Calculated properties

Calculations on the Ti-Ca pair (Ti_Ga–Ca_Ga) in monoclinic Ga2O3 (charge 0, on the Ga site with 6 O at 1.94 to 2.07 Å, atom: O with 1 Ti at 1.81 Å, 1 Ga at 1.85 Å and 1 Ca at 2.26 Å, 1.8 Å from the defect) with PBEsol ΔSCF on r2SCAN geometries (remark: such values missed their lab check) yield an O 1s binding energy shift with respect to the corresponding site in the pristine bulk of 0.04 eV and an O 1s BE shift referenced to the mean over O sites in the pristine host of -0.17 eV.